Simulation summary

calcium nitride fluoride (Fd-3m), H interstitial, under the most favorable growth conditions for the defect by r²SCAN with HSE06 band edges → defect formation energy E^f for a mid-gap Fermi level 0.12 eV